Relaxed structures from a DFT study of W on Ta's site at the ⟨100⟩ edge dislocation in Ta (Im-3m)

They can include metastable forms and reference structures, such as a clean host or a free molecule. Learned potentials proposed many of the starting structures, and made any amorphous part.

The defect in the dipole's cell (Ta407W), relaxed in PBEsol with the first 196 atoms held:
408
Lattice="28.0768 0 0 0.112 27.8346 2.3206 0 0 9.2825" pbc="T T T"
Ta 12.309 1.242 2.318
Ta 5.327 1.472 2.318
Ta 8.729 1.502 2.318
Ta 14.313 3.249 2.318
Ta 3.347 3.497 2.319
Ta 10.697 3.538 2.317
Ta 7.019 3.828 2.317
Ta 16.106 5.436 2.319
Ta 26.097 5.458 2.318
Ta 1.37 5.593 2.318
Ta 12.763 5.572 2.317
Ta 4.778 5.749 2.321
Ta 9.258 5.774 2.313
Ta 17.836 7.697 2.318
Ta 21.106 7.659 2.319
Ta 24.381 7.711 2.319
Ta 14.589 7.81 2.318
Ta 27.636 7.831 2.318
Ta 2.739 8.019 2.319
Ta 11.427 8.005 2.315
Ta 5.71 8.284 2.317
Ta 8.484 8.375 2.315
Ta 19.503 10.005 2.319
Ta 22.727 10.01 2.32
Ta 16.317 10.117 2.317
Ta 25.921 10.127 2.32
Ta 0.963 10.323 2.319
Ta 13.211 10.316 2.317
Ta 4.005 10.595 2.318
Ta 10.188 10.617 2.316
Ta 7.082 10.804 2.316
Ta 14.852 12.637 2.318
Ta 2.404 12.882 2.318
Ta 11.787 12.89 2.317
Ta 5.515 13.109 2.318
Ta 8.672 13.114 2.316
Ta 3.933 15.4 2.317
Ta 10.266 15.406 2.318
Ta 7.101 15.495 2.317
Ta 5.497 17.825 2.317
Ta 8.721 17.83 2.318
Ta 10.388 20.138 2.319
Ta 7.118 20.176 2.318
Ta 5.461 22.47 2.318
Ta 8.789 22.482 2.318
Ta 10.51 24.734 2.319
Ta 7.131 24.783 2.318
Ta 5.442 27.041 2.318
Ta 8.841 27.06 2.318
Ta 3.553 1.359 4.638
Ta 10.469 1.425 4.638
Ta 7.043 1.525 4.638
Ta 1.551 3.376 4.639
Ta 12.562 3.352 4.638
Ta 5.207 3.688 4.639
Ta 8.789 3.801 4.638
Ta 17.769 5.387 4.64
Ta 24.431 5.407 4.639
Ta 14.436 5.5 4.639
Ta 27.765 5.52 4.638
Ta 11.097 5.629 4.637
Ta 3.053 5.663 4.64
Ta 6.778 5.936 4.645
Ta 16.206 7.748 4.639
Ta 19.47 7.666 4.639
Ta 22.744 7.674 4.64
Ta 26.014 7.767 4.639
Ta 1.161 7.909 4.639
Ta 12.992 7.902 4.637
Ta 4.266 8.111 4.638
Ta 9.918 8.076 4.635
Ta 7.119 8.6 4.637
Ta 17.903 10.046 4.639
Ta 21.115 9.994 4.641
Ta 24.33 10.056 4.641
Ta 14.75 10.207 4.638
Ta 27.495 10.216 4.64
Ta 2.487 10.444 4.639
Ta 11.692 10.442 4.636
Ta 5.509 10.768 4.638
Ta 8.679 10.779 4.637
Ta 0.867 12.76 4.639
Ta 13.315 12.758 4.638
Ta 3.943 13.016 4.638
Ta 10.246 13.026 4.637
Ta 7.096 13.143 4.637
Ta 11.829 15.316 4.639
Ta 5.514 15.464 4.637
Ta 8.687 15.472 4.638
Ta 7.109 17.841 4.638
Ta 10.322 17.789 4.639
Ta 5.48 20.161 4.638
Ta 8.754 20.169 4.639
Ta 7.124 22.491 4.639
Ta 5.441 24.76 4.639
Ta 8.823 24.775 4.639
Ta 10.546 27.007 4.639
Ta 7.143 27.07 4.639
Ta 12.309 1.242 6.959
Ta 5.327 1.472 6.959
Ta 8.729 1.501 6.959
Ta 14.313 3.249 6.96
Ta 3.347 3.497 6.96
Ta 10.697 3.538 6.958
Ta 7.019 3.828 6.959
Ta 16.106 5.436 6.96
Ta 26.097 5.458 6.959
Ta 1.37 5.593 6.959
Ta 12.763 5.572 6.958
Ta 4.778 5.749 6.962
Ta 9.258 5.774 6.954
Ta 17.836 7.697 6.96
Ta 21.106 7.659 6.961
Ta 24.381 7.711 6.96
Ta 14.589 7.81 6.959
Ta 27.636 7.831 6.959
Ta 2.739 8.019 6.96
Ta 11.427 8.005 6.956
Ta 5.71 8.284 6.958
Ta 8.484 8.375 6.956
Ta 19.503 10.005 6.96
Ta 22.727 10.01 6.962
Ta 16.317 10.117 6.959
Ta 25.921 10.127 6.961
Ta 0.963 10.323 6.96
Ta 13.211 10.316 6.958
Ta 4.005 10.595 6.959
Ta 10.188 10.617 6.957
Ta 7.082 10.804 6.958
Ta 14.852 12.637 6.959
Ta 2.404 12.882 6.959
Ta 11.787 12.89 6.958
Ta 5.515 13.109 6.959
Ta 8.672 13.114 6.957
Ta 3.933 15.4 6.958
Ta 10.266 15.406 6.959
Ta 7.101 15.495 6.958
Ta 5.497 17.825 6.958
Ta 8.721 17.83 6.959
Ta 10.388 20.138 6.96
Ta 7.118 20.176 6.959
Ta 5.461 22.47 6.96
Ta 8.789 22.482 6.959
Ta 10.51 24.734 6.96
Ta 7.131 24.783 6.959
Ta 5.442 27.041 6.959
Ta 8.841 27.06 6.96
Ta 3.553 1.359 9.279
Ta 10.469 1.425 9.279
Ta 7.043 1.525 9.279
Ta 1.551 3.376 9.28
Ta 12.562 3.352 9.279
Ta 5.206 3.688 9.28
Ta 8.789 3.801 9.279
Ta 17.769 5.387 9.281
Ta 24.431 5.407 9.279
Ta 14.436 5.5 9.28
Ta 27.765 5.52 9.279
Ta 11.097 5.629 9.277
Ta 3.053 5.663 9.281
Ta 6.778 5.936 9.285
Ta 16.206 7.748 9.28
Ta 19.47 7.666 9.28
Ta 22.744 7.674 9.281
Ta 26.014 7.767 9.28
Ta 1.161 7.909 9.28
Ta 12.992 7.902 9.277
Ta 4.266 8.111 9.279
Ta 9.918 8.076 9.276
Ta 7.119 8.6 9.277
Ta 17.903 10.046 9.279
Ta 21.115 9.994 9.281
Ta 24.33 10.056 9.282
Ta 14.75 10.207 9.279
Ta 27.495 10.216 9.28
Ta 2.487 10.444 9.28
Ta 11.692 10.442 9.277
Ta 5.509 10.768 9.279
Ta 8.679 10.779 9.277
Ta 0.867 12.76 9.28
Ta 13.315 12.758 9.279
Ta 3.943 13.016 9.279
Ta 10.246 13.026 9.278
Ta 7.096 13.143 9.278
Ta 11.829 15.316 9.28
Ta 5.514 15.464 9.278
Ta 8.687 15.472 9.279
Ta 7.109 17.841 9.278
Ta 10.322 17.789 9.28
Ta 5.48 20.161 9.279
Ta 8.754 20.169 9.28
Ta 7.125 22.491 9.279
Ta 5.441 24.76 9.28
Ta 8.823 24.775 9.28
Ta 10.546 27.007 9.279
Ta 7.143 27.07 9.279
Ta 19.382 0.769 2.318
Ta 22.785 0.795 2.319
Ta 15.959 0.901 2.319
Ta 26.252 0.969 2.319
Ta 1.747 1.219 2.318
Ta 21.091 3.048 2.319
Ta 17.712 3.096 2.318
Ta 24.464 3.125 2.318
Ta 27.886 3.28 2.318
Ta 19.435 5.35 2.319
Ta 22.761 5.367 2.318
Ta 21.129 12.347 2.318
Ta 17.964 12.422 2.318
Ta 24.29 12.447 2.319
Ta 27.398 12.647 2.319
Ta 19.56 14.718 2.317
Ta 22.711 14.755 2.314
Ta 16.431 14.919 2.319
Ta 25.802 14.971 2.316
Ta 0.808 15.196 2.319
Ta 13.366 15.195 2.32
Ta 21.143 17.045 2.31
Ta 18.001 17.162 2.317
Ta 24.185 17.29 2.31
Ta 14.987 17.507 2.324
Ta 27.237 17.517 2.318
Ta 2.295 17.702 2.317
Ta 11.9 17.718 2.32
Ta 19.638 19.324 2.327
Ta 22.435 19.646 2.302
Ta 16.757 19.826 2.33
Ta 25.468 19.834 2.315
Ta 0.587 19.994 2.321
Ta 13.63 20.032 2.323
Ta 3.844 20.118 2.317
Ta 19.111 21.971 2.26
Ta 23.501 22.101 2.318
Ta 26.876 22.242 2.319
Ta 15.473 22.277 2.321
Ta 2.132 22.369 2.319
Ta 12.122 22.405 2.32
Ta 21.254 24.004 2.327
Ta 17.611 24.235 2.312
Ta 24.932 24.366 2.319
Ta 0.359 24.564 2.319
Ta 13.922 24.588 2.322
Ta 3.759 24.711 2.319
Ta 19.508 26.313 2.311
Ta 22.918 26.373 2.318
Ta 15.958 26.556 2.317
Ta 26.519 26.641 2.322
Ta 1.993 26.884 2.317
Ta 12.277 26.921 2.319
Ta 17.681 0.815 4.641
Ta 21.08 0.762 4.641
Ta 24.503 0.865 4.639
Ta 14.176 1.042 4.639
Ta 28.03 1.091 4.638
Ta 19.398 3.055 4.64
Ta 22.779 3.077 4.638
Ta 16.02 3.16 4.64
Ta 26.163 3.193 4.638
Ta 21.098 5.344 4.64
Ta 19.544 12.359 4.64
Ta 22.714 12.379 4.641
Ta 16.398 12.513 4.639
Ta 25.852 12.536 4.64
Ta 21.135 14.698 4.64
Ta 17.985 14.789 4.64
Ta 24.269 14.847 4.64
Ta 14.903 15.069 4.64
Ta 27.341 15.082 4.639
Ta 2.359 15.307 4.638
Ta 19.544 17.047 4.64
Ta 22.689 17.113 4.639
Ta 16.51 17.366 4.64
Ta 25.703 17.411 4.639
Ta 0.713 17.617 4.639
Ta 13.46 17.627 4.64
Ta 3.891 17.775 4.637
Ta 21.052 19.302 4.639
Ta 18.257 19.71 4.641
Ta 23.917 19.74 4.639
Ta 15.222 19.928 4.642
Ta 27.052 19.926 4.639
Ta 2.211 20.058 4.638
Ta 12.016 20.095 4.639
Ta 21.555 21.946 4.636
Ta 17.188 22.204 4.644
Ta 25.188 22.171 4.639
Ta 0.471 22.308 4.64
Ta 13.803 22.343 4.64
Ta 3.797 22.422 4.639
Ta 10.456 22.453 4.638
Ta 19.466 24.018 4.64
Ta 23.074 24.188 4.639
Ta 15.716 24.463 4.639
Ta 26.699 24.464 4.639
Ta 2.071 24.645 4.639
Ta 12.21 24.672 4.639
Ta 21.185 26.311 4.639
Ta 17.782 26.388 4.639
Ta 24.706 26.501 4.64
Ta 0.225 26.764 4.638
Ta 14.086 26.766 4.639
Ta 3.73 26.98 4.638
Ta 19.38 0.766 6.959
Ta 22.785 0.799 6.96
Ta 15.96 0.897 6.96
Ta 26.259 0.978 6.96
Ta 1.746 1.219 6.959
Ta 17.709 3.096 6.959
Ta 21.092 3.051 6.96
Ta 24.463 3.127 6.959
Ta 27.887 3.281 6.96
Ta 19.434 5.35 6.96
Ta 22.761 5.367 6.96
Ta 21.129 12.347 6.963
Ta 17.964 12.422 6.96
Ta 24.29 12.447 6.961
Ta 27.398 12.646 6.96
Ta 19.56 14.718 6.964
Ta 22.711 14.755 6.965
Ta 16.431 14.919 6.961
Ta 25.802 14.971 6.963
Ta 0.808 15.195 6.959
Ta 13.366 15.195 6.959
Ta 21.143 17.044 6.969
Ta 18 17.16 6.963
Ta 24.184 17.291 6.967
Ta 14.987 17.508 6.958
Ta 27.237 17.517 6.961
Ta 2.295 17.702 6.958
Ta 11.9 17.718 6.959
Ta 19.635 19.321 6.954
Ta 22.433 19.647 6.976
Ta 16.757 19.827 6.955
Ta 25.468 19.835 6.963
Ta 0.588 19.994 6.957
Ta 13.63 20.032 6.957
Ta 3.844 20.117 6.958
Ta 19.123 21.968 7.042
Ta 23.5 22.102 6.96
Ta 26.875 22.242 6.959
Ta 15.472 22.278 6.962
Ta 2.132 22.369 6.96
Ta 12.121 22.405 6.958
Ta 21.255 24.006 6.952
Ta 17.614 24.233 6.967
Ta 24.932 24.366 6.957
Ta 0.359 24.564 6.959
Ta 13.921 24.588 6.956
Ta 3.759 24.711 6.96
Ta 19.508 26.313 6.965
Ta 22.918 26.373 6.96
Ta 15.959 26.555 6.961
Ta 26.519 26.641 6.957
Ta 1.993 26.884 6.959
Ta 12.277 26.921 6.957
Ta 17.681 0.814 9.278
Ta 21.08 0.761 9.279
Ta 24.503 0.865 9.282
Ta 14.176 1.042 9.28
Ta 28.03 1.091 9.282
Ta 19.398 3.055 9.28
Ta 22.78 3.077 9.281
Ta 16.021 3.16 9.279
Ta 26.163 3.194 9.281
Ta 21.098 5.343 9.28
Ta 19.544 12.362 9.281
Ta 22.714 12.383 9.282
Ta 16.398 12.512 9.28
Ta 25.851 12.538 9.281
Ta 21.132 14.714 9.281
Ta 17.985 14.791 9.282
Ta 24.266 14.857 9.281
Ta 14.899 15.063 9.281
Ta 27.344 15.079 9.28
Ta 2.36 15.308 9.28
Ta 19.546 17.079 9.281
Ta 22.66 17.166 9.28
Ta 16.497 17.348 9.282
Ta 25.706 17.41 9.28
Ta 0.716 17.617 9.279
Ta 13.457 17.627 9.281
Ta 3.891 17.775 9.278
Ta 20.959 19.495 9.279
Ta 18.191 19.675 9.283
Ta 23.919 19.743 9.28
Ta 15.21 19.924 9.283
Ta 27.064 19.926 9.28
Ta 2.211 20.061 9.279
Ta 12.017 20.095 9.28
W 21.848 22.015 9.28
Ta 17.15 22.204 9.283
Ta 25.2 22.168 9.28
Ta 0.467 22.311 9.281
Ta 13.795 22.34 9.281
Ta 3.796 22.423 9.28
Ta 10.455 22.453 9.279
Ta 19.567 23.953 9.281
Ta 23.112 24.225 9.28
Ta 15.678 24.473 9.28
Ta 26.701 24.467 9.28
Ta 2.069 24.646 9.28
Ta 12.208 24.671 9.28
Ta 21.192 26.323 9.28
Ta 17.788 26.362 9.28
Ta 24.73 26.523 9.281
Ta 0.221 26.766 9.28
Ta 14.077 26.769 9.279
Ta 3.73 26.98 9.279

The defect in the dipole's cell (Ta407W), relaxed in PBEsol with the first 194 atoms held:
408
Lattice="28.0768 0 0 0.112 27.8346 2.3206 0 0 9.2825" pbc="T T T"
Ta 19.383 0.775 2.318
Ta 22.782 0.793 2.319
Ta 15.951 0.914 2.319
Ta 26.24 0.953 2.319
Ta 17.715 3.101 2.318
Ta 21.093 3.052 2.319
Ta 24.468 3.122 2.318
Ta 14.313 3.249 2.318
Ta 27.883 3.274 2.318
Ta 3.347 3.497 2.319
Ta 10.697 3.538 2.317
Ta 7.019 3.828 2.317
Ta 16.106 5.436 2.319
Ta 19.435 5.353 2.319
Ta 22.764 5.365 2.319
Ta 26.097 5.458 2.318
Ta 1.37 5.593 2.318
Ta 12.763 5.572 2.317
Ta 4.778 5.749 2.321
Ta 9.258 5.774 2.313
Ta 17.836 7.697 2.318
Ta 21.106 7.659 2.319
Ta 24.381 7.711 2.319
Ta 14.589 7.81 2.318
Ta 27.636 7.831 2.318
Ta 2.739 8.019 2.319
Ta 11.427 8.005 2.315
Ta 5.71 8.284 2.317
Ta 8.484 8.375 2.315
Ta 19.503 10.005 2.319
Ta 22.727 10.01 2.32
Ta 16.317 10.117 2.317
Ta 25.921 10.127 2.32
Ta 0.963 10.323 2.319
Ta 13.211 10.316 2.317
Ta 21.123 12.34 2.32
Ta 17.958 12.429 2.319
Ta 24.292 12.435 2.32
Ta 19.552 14.721 2.321
Ta 22.71 14.726 2.319
Ta 21.143 17.031 2.32
Ta 19.74 19.46 2.322
Ta 22.514 19.551 2.32
Ta 18.967 22.061 2.325
Ta 23.446 22.086 2.318
Ta 21.206 24.007 2.319
Ta 19.495 26.333 2.319
Ta 22.897 26.362 2.319
Ta 17.678 0.828 4.639
Ta 21.081 0.765 4.639
Ta 24.498 0.855 4.64
Ta 19.401 3.06 4.639
Ta 22.783 3.075 4.639
Ta 16.023 3.164 4.639
Ta 26.164 3.188 4.639
Ta 1.551 3.376 4.639
Ta 12.562 3.352 4.638
Ta 5.207 3.688 4.639
Ta 8.789 3.801 4.638
Ta 21.1 5.344 4.639
Ta 17.769 5.387 4.64
Ta 24.431 5.407 4.639
Ta 14.436 5.5 4.639
Ta 27.765 5.52 4.638
Ta 11.097 5.629 4.637
Ta 3.053 5.663 4.64
Ta 6.778 5.936 4.645
Ta 16.206 7.748 4.639
Ta 19.47 7.666 4.639
Ta 22.744 7.674 4.64
Ta 26.014 7.767 4.639
Ta 1.161 7.909 4.639
Ta 12.992 7.902 4.637
Ta 4.266 8.111 4.638
Ta 9.918 8.076 4.635
Ta 7.119 8.6 4.637
Ta 17.903 10.046 4.639
Ta 21.115 9.994 4.641
Ta 24.33 10.056 4.641
Ta 14.75 10.207 4.638
Ta 27.495 10.216 4.64
Ta 19.537 12.363 4.64
Ta 22.71 12.371 4.641
Ta 16.396 12.52 4.639
Ta 25.858 12.526 4.64
Ta 21.129 14.691 4.641
Ta 17.979 14.809 4.641
Ta 24.281 14.818 4.64
Ta 19.545 17.056 4.641
Ta 22.715 17.067 4.64
Ta 21.105 19.235 4.641
Ta 21.446 21.899 4.638
Ta 19.435 24.034 4.64
Ta 23.018 24.146 4.639
Ta 21.181 26.31 4.64
Ta 17.755 26.41 4.64
Ta 24.671 26.476 4.64
Ta 19.383 0.775 6.96
Ta 22.782 0.793 6.96
Ta 15.951 0.914 6.96
Ta 26.24 0.953 6.96
Ta 17.715 3.101 6.96
Ta 21.093 3.052 6.96
Ta 24.468 3.122 6.959
Ta 14.313 3.249 6.96
Ta 27.883 3.274 6.959
Ta 3.347 3.497 6.96
Ta 10.697 3.538 6.958
Ta 7.019 3.828 6.959
Ta 16.106 5.436 6.96
Ta 19.435 5.353 6.96
Ta 22.764 5.365 6.96
Ta 26.097 5.458 6.959
Ta 1.37 5.593 6.959
Ta 12.763 5.572 6.958
Ta 4.778 5.749 6.962
Ta 9.258 5.774 6.954
Ta 17.836 7.697 6.96
Ta 21.106 7.659 6.961
Ta 24.381 7.711 6.96
Ta 14.589 7.81 6.959
Ta 27.636 7.831 6.959
Ta 2.739 8.019 6.96
Ta 11.427 8.005 6.956
Ta 5.71 8.284 6.958
Ta 8.484 8.375 6.956
Ta 19.503 10.005 6.96
Ta 22.727 10.01 6.962
Ta 16.317 10.117 6.959
Ta 25.921 10.127 6.961
Ta 0.963 10.323 6.96
Ta 13.211 10.316 6.958
Ta 21.123 12.34 6.962
Ta 17.958 12.429 6.96
Ta 24.292 12.435 6.961
Ta 19.552 14.721 6.962
Ta 22.71 14.726 6.961
Ta 21.143 17.031 6.961
Ta 19.741 19.461 6.963
Ta 22.515 19.551 6.961
Ta 18.966 22.062 6.966
Ta 23.446 22.086 6.959
Ta 21.206 24.007 6.961
Ta 19.495 26.333 6.96
Ta 22.897 26.362 6.96
Ta 17.678 0.828 9.28
Ta 21.081 0.765 9.28
Ta 24.498 0.855 9.281
Ta 19.401 3.06 9.28
Ta 22.783 3.075 9.28
Ta 16.023 3.164 9.28
Ta 26.164 3.188 9.28
Ta 1.551 3.376 9.28
Ta 12.562 3.352 9.279
Ta 5.206 3.688 9.28
Ta 8.789 3.801 9.279
Ta 21.1 5.343 9.28
Ta 17.769 5.387 9.281
Ta 24.431 5.407 9.279
Ta 14.436 5.5 9.28
Ta 27.765 5.52 9.279
Ta 11.097 5.629 9.277
Ta 3.053 5.663 9.281
Ta 6.778 5.936 9.285
Ta 16.206 7.748 9.28
Ta 19.47 7.666 9.28
Ta 22.744 7.674 9.281
Ta 26.014 7.767 9.28
Ta 1.161 7.909 9.28
Ta 12.992 7.902 9.277
Ta 4.266 8.111 9.279
Ta 9.918 8.076 9.276
Ta 7.119 8.6 9.277
Ta 17.903 10.046 9.279
Ta 21.115 9.994 9.281
Ta 24.33 10.056 9.282
Ta 14.75 10.207 9.279
Ta 27.495 10.216 9.28
Ta 19.537 12.363 9.281
Ta 22.71 12.371 9.282
Ta 16.395 12.52 9.279
Ta 25.858 12.526 9.28
Ta 21.129 14.691 9.282
Ta 17.979 14.809 9.282
Ta 24.282 14.818 9.281
Ta 19.545 17.056 9.282
Ta 22.715 17.067 9.281
Ta 21.105 19.235 9.282
Ta 21.447 21.899 9.277
Ta 19.435 24.034 9.281
Ta 23.018 24.146 9.28
Ta 21.181 26.31 9.28
Ta 17.755 26.41 9.281
Ta 24.671 26.476 9.281
Ta 1.74 1.215 2.318
Ta 12.308 1.242 2.318
Ta 5.327 1.471 2.319
Ta 8.729 1.5 2.319
Ta 4.004 10.596 2.318
Ta 10.188 10.617 2.316
Ta 7.081 10.804 2.317
Ta 14.851 12.638 2.318
Ta 27.405 12.642 2.319
Ta 2.404 12.884 2.318
Ta 11.786 12.892 2.317
Ta 5.514 13.107 2.317
Ta 8.672 13.112 2.316
Ta 16.437 14.945 2.319
Ta 25.822 14.953 2.319
Ta 0.823 15.196 2.318
Ta 13.37 15.2 2.318
Ta 3.936 15.403 2.317
Ta 10.263 15.41 2.317
Ta 7.101 15.495 2.317
Ta 18.035 17.218 2.32
Ta 24.22 17.239 2.319
Ta 15.011 17.52 2.32
Ta 27.264 17.512 2.319
Ta 2.307 17.712 2.317
Ta 11.904 17.722 2.319
Ta 5.497 17.829 2.316
Ta 8.721 17.834 2.317
Ta 16.797 19.83 2.322
Ta 25.486 19.816 2.319
Ta 0.593 20.003 2.319
Ta 13.631 20.025 2.319
Ta 3.856 20.125 2.318
Ta 10.376 20.138 2.318
Ta 7.118 20.175 2.317
Ta 26.858 22.241 2.319
Ta 15.457 22.262 2.32
Ta 2.134 22.373 2.32
Ta 12.111 22.395 2.318
Ta 5.461 22.467 2.318
Ta 8.788 22.478 2.317
Ta 17.526 24.297 2.319
Ta 24.878 24.337 2.318
Ta 0.346 24.558 2.319
Ta 13.907 24.584 2.318
Ta 3.76 24.71 2.319
Ta 10.505 24.731 2.319
Ta 7.132 24.784 2.318
Ta 15.913 26.591 2.319
Ta 26.486 26.618 2.319
Ta 1.986 26.879 2.318
Ta 12.272 26.919 2.318
Ta 5.441 27.043 2.318
Ta 8.842 27.062 2.319
Ta 14.16 1.058 4.639
Ta 28.017 1.078 4.639
Ta 3.553 1.359 4.639
Ta 10.47 1.425 4.638
Ta 7.043 1.523 4.638
Ta 2.487 10.445 4.64
Ta 11.692 10.443 4.637
Ta 5.509 10.77 4.639
Ta 8.679 10.78 4.638
Ta 0.868 12.761 4.639
Ta 13.314 12.759 4.638
Ta 3.943 13.018 4.639
Ta 10.245 13.028 4.637
Ta 7.096 13.147 4.637
Ta 14.908 15.078 4.639
Ta 27.359 15.075 4.639
Ta 2.37 15.311 4.64
Ta 11.826 15.318 4.64
Ta 5.514 15.465 4.639
Ta 8.688 15.473 4.64
Ta 16.531 17.393 4.641
Ta 25.738 17.39 4.639
Ta 0.732 17.62 4.639
Ta 13.472 17.63 4.64
Ta 3.9 17.783 4.639
Ta 7.109 17.831 4.625
Ta 10.316 17.793 4.641
Ta 23.958 19.724 4.639
Ta 18.306 19.76 4.642
Ta 15.233 19.934 4.641
Ta 27.063 19.925 4.639
Ta 2.215 20.068 4.638
Ta 12.014 20.086 4.637
Ta 17.126 22.207 4.641
Ta 25.172 22.172 4.638
Ta 0.464 22.313 4.641
Ta 13.784 22.333 4.64
Ta 3.801 22.423 4.642
Ta 10.448 22.443 4.641
Ta 7.125 22.5 4.626
Ta 15.659 24.483 4.639
Ta 26.675 24.458 4.638
Ta 2.065 24.644 4.641
Ta 12.197 24.667 4.64
Ta 5.441 24.758 4.643
Ta 8.823 24.773 4.643
Ta 0.21 26.754 4.639
Ta 14.06 26.775 4.639
Ta 3.727 26.977 4.639
Ta 10.545 27.005 4.639
Ta 7.143 27.066 4.638
Ta 5.504 20.159 4.67
Ta 8.73 20.167 4.671
Ta 1.74 1.215 6.959
Ta 12.308 1.242 6.959
Ta 5.328 1.471 6.959
Ta 8.729 1.5 6.958
Ta 4.004 10.596 6.96
Ta 10.188 10.618 6.958
Ta 7.081 10.805 6.958
Ta 14.851 12.638 6.959
Ta 27.404 12.641 6.96
Ta 2.405 12.884 6.959
Ta 11.786 12.892 6.958
Ta 5.515 13.112 6.959
Ta 8.672 13.117 6.957
Ta 16.437 14.945 6.961
Ta 25.821 14.953 6.96
Ta 0.823 15.196 6.96
Ta 13.371 15.2 6.96
Ta 3.938 15.408 6.958
Ta 10.261 15.415 6.959
Ta 7.101 15.503 6.958
Ta 18.036 17.218 6.961
Ta 24.22 17.239 6.96
Ta 15.014 17.519 6.961
Ta 27.261 17.512 6.96
Ta 2.305 17.708 6.959
Ta 11.905 17.718 6.96
Ta 5.519 17.859 6.958
Ta 8.698 17.864 6.959
Ta 16.797 19.83 6.963
Ta 25.486 19.816 6.96
Ta 0.589 20.004 6.96
Ta 13.635 20.025 6.96
Ta 3.83 20.122 6.959
Ta 10.402 20.136 6.959
W 7.118 20.171 6.959
Ta 26.854 22.241 6.96
Ta 15.46 22.263 6.961
Ta 2.131 22.376 6.961
Ta 5.489 22.433 6.96
Ta 8.761 22.445 6.959
Ta 12.115 22.398 6.959
Ta 17.526 24.298 6.96
Ta 24.878 24.337 6.959
Ta 0.344 24.559 6.96
Ta 13.909 24.585 6.959
Ta 3.763 24.705 6.96
Ta 10.502 24.725 6.96
Ta 7.132 24.775 6.959
Ta 15.914 26.592 6.96
Ta 26.485 26.619 6.96
Ta 1.987 26.879 6.959
Ta 12.271 26.919 6.959
Ta 5.442 27.038 6.959
Ta 8.841 27.056 6.96
Ta 5.504 20.159 9.247
Ta 8.73 20.167 9.247
Ta 14.161 1.058 9.28
Ta 28.017 1.078 9.281
Ta 3.553 1.358 9.28
Ta 10.47 1.424 9.279
Ta 7.043 1.525 9.28
Ta 2.487 10.445 9.281
Ta 11.692 10.442 9.277
Ta 5.509 10.77 9.279
Ta 8.679 10.78 9.277
Ta 0.868 12.761 9.28
Ta 13.314 12.759 9.28
Ta 3.943 13.018 9.28
Ta 10.246 13.028 9.278
Ta 7.096 13.147 9.279
Ta 14.908 15.078 9.281
Ta 27.359 15.075 9.281
Ta 2.37 15.312 9.278
Ta 11.826 15.318 9.279
Ta 5.514 15.465 9.276
Ta 8.687 15.473 9.277
Ta 16.532 17.393 9.283
Ta 25.738 17.39 9.28
Ta 0.732 17.62 9.28
Ta 13.472 17.63 9.28
Ta 3.9 17.783 9.276
Ta 7.109 17.831 9.291
Ta 10.317 17.793 9.278
Ta 23.958 19.724 9.281
Ta 18.306 19.76 9.284
Ta 15.233 19.934 9.283
Ta 27.062 19.926 9.281
Ta 2.215 20.068 9.281
Ta 12.014 20.086 9.281
Ta 17.127 22.207 9.283
Ta 25.172 22.172 9.28
Ta 0.464 22.313 9.281
Ta 13.784 22.333 9.28
Ta 3.801 22.422 9.278
Ta 10.448 22.444 9.276
Ta 7.125 22.501 9.292
Ta 15.659 24.483 9.281
Ta 26.675 24.458 9.28
Ta 2.065 24.644 9.279
Ta 12.197 24.668 9.279
Ta 5.441 24.758 9.276
Ta 8.823 24.773 9.276
Ta 0.21 26.755 9.279
Ta 14.06 26.776 9.28
Ta 3.727 26.977 9.279
Ta 10.546 27.005 9.279
Ta 7.143 27.067 9.28
